DFT results

ordered PbHf₀.₅Ti₀.₅O₃ (P4/mmm) was studied in r²SCAN+rVV10, where its volume equals 13.1 Å³ per atom.